Simulation summary

crystal; symmetry; system; theory; remark; mean electron mass [m_e]; lab value
fluoroperovskite cesium calcium fluoride; -; -; PBEsol; -; 0.44; -
monoclinic potassium hexachlorotitanate; P21/c; -; PBEsol; doubtful; 2.49; -
GeSnO3; Amm2; -; PBE; -; 0.36; -
monoclinic Na3AlP2 (sodium aluminum phosphide); C2/c; -4.5% equibiaxial strain in (001), other strain components zero; LDA; -; 0.48; -
orthorhombic B3N2P; Imm2; +1.6% [100] uniaxial strain; GFN1-xTB (tight binding); -; 0.65; -
TeMoO6; I4/m; -; TPSS; -; 0.34; -
SnGeSi2O8; P2/m; -; AM05; -; 0.28; -
tetragonal In2AlN3 (indium aluminum nitride); I-4m2; -; LDA; -; 0.11; -
wurtzite CdTe; P63mc; -3% biaxial strain in the (0001) plane, other dimensions held; LDA; -; 0.07; unstrained CdTe (F-43m): electron mass = 0.11 m_e (density-of-states)
trigonal ordered Ga0.5Al0.5N; P3m1; -2% biaxial strain parallel to (0001); GLLB-SC; -; 0.27; -
beta-Si3N4; P63/m; +1% biaxial strain in the (0001) plane, other dimensions held; GFN1-xTB (tight binding); -; 1.25; Si3N4 (amorphous): electron mass = 0.5 m_e (film, approximate value)
8H-ZnS; P63mc; +1.6% biaxial strain in the (0001) plane, other dimensions held; r2SCAN; -; 0.19; unstrained ZnS (hexagonal (C6v)): electron mass = 0.28 m_e (single crystal)
cubic rubidium hexafluorosilicate; -; -0.5% [001] uniaxial strain; PBE; -; 0.55; -
orthorhombic KScZr2O6 (potassium scandium zirconium oxide); Amm2; -; PBEsol; -; 1.46; -
tetragonal Ba2PbHf3O9 (barium lead hafnium oxide); P4/mmm; -; PBE; -; 0.90; -
trigonal B2CSe; P3m1; -; LAK; -; 0.97; -
SnSSe; -; two-dimensional (2D) nanosheet, in-plane strain: +6%, biaxial; PBE+D3; -; 0.40; -
orthorhombic SnWO5 (tin tungsten oxide); Pmn21; -3.6% [001] uniaxial strain, lateral dimensions fixed; PBE; -; 0.73; -
rhombohedral ordered In0.2Ga0.2Al0.6As; R3m; +1.5% equibiaxial strain in (0001), other strain components zero; PBE; doubtful: the gap is so narrow that the bands may be inverted; 0.03; -
rhombohedral ordered Mg0.4Zn0.6O; R-3m; P = 3 GPa; r2SCAN; -; 0.29; -
rhombohedral ordered In0.25Al0.75As; R3m; +1.6% biaxial strain parallel to (0001); optB88-vdW; -; 0.06; -
cubic potassium antimonide; Fm-3m; -; LDA; -; 0.13; -
YSc2In3N6; P3m1; +2% biaxial strain in the (0001) plane; PBEsol; doubtful; 0.53; -
tetragonal LaAgTi2O6 (lanthanum silver titanium oxide); P4/mmm; +3.6% equibiaxial strain in (001), other strain components zero; PBEsol; doubtful; 0.66; -
monoclinic TiPtS4 (titanium platinum sulfide); P2/m; -; PBE+D3(BJ); doubtful: the gap is so narrow that the bands may be inverted; 0.42; -
monoclinic ordered LiTa0.5Nb0.5O3; C2; +2% biaxial strain parallel to (100); SCAN; doubtful; 3.10; -
PbCaF4; R-3m; -; PBE; doubtful; 0.89; -
rhombohedral YAlN2 (yttrium aluminum nitride); R-3m; -; PBE; -; 0.32; -
tetragonal ordered Sc0.5In0.25Al0.25N; P4/mmm; -; PBEsol; -; 0.27; -
rhombohedral ordered CaMg0.5Zn1.5O3; R3; -; PBEsol; -; 0.25; -
rhombohedral BiSc3O6 (bismuth scandium oxide); R3; -; BLYP; -; 1.41; -
Ba2SbTaO6; R-3; -; r2SCAN; -; 0.46; -